Computed values

MoNi, slab cut parallel to the (101) plane, about 11 Å thick ({111} on the underlying cubic axes), with Pt for the outermost Ni by DFT-PBE -> D(E) averaged from about 0.2 eV below to about 0.2 eV above EF 1.048 states/eV per atom
ScCl3 (No. 148), isolated sheet, 1 layer by r2SCAN+D3(BJ) -> electron effective mass 2.25 m₀
polar orthorhombic ZrO2(010) slab, 15.3 Å film by HSE06@PBE -> CBM depth below vacuum 3.11 eV; vs expt.: ZrO2 (phase not stated): electron affinity = 2.5 eV
Sn2Te3Se, sheet by DFT-PBE -> vacuum work function 4.95 eV
Cr2PAs(100) slab (No. 31), 7.8 Å film by DFT-PBE (remark: doubtful) -> D(E) averaged from about 0.2 eV below to about 0.2 eV above EF 1.116 states/eV per atom
Zn3HgTe4 (No. 215) by PBEsol+D3(BJ)-ATM -> Debye temperature ΘD from the average sound velocity 193.8 K
Sr2MnSnO6 (No. 164) by DFT-PBE -> K0 65 GPa
CoSi2(110) slab (No. 123), 3.8 Å film by DFT-PBEsol -> surface energy σ 1.68 J m⁻²
Ag3In(10-10) slab (No. 164), 7.8 Å film by rev-vdW-DF2 -> D(E) averaged from about 0.2 eV below to about 0.2 eV above EF 0.348 states/eV per atom
Ti2SiGe(010) slab (No. 11), 7.3 Å film by DFT-PBEsol -> surface energy σ 1.92 J m⁻²
ZrWS3Se (P3m1), Re substituting for W, 1 in 4 by DFT (r2SCAN) (remark: doubtful: the average over energy may be far from the value at the Fermi level itself, and can even change the other way) -> D(E) averaged from about 0.4 eV below to about 0.4 eV above EF 0.228 states/eV per atom
LiZnN (F-43m), (110) surface, 10.3 Å film by DFT-PBE -> CBM depth below vacuum 3.04 eV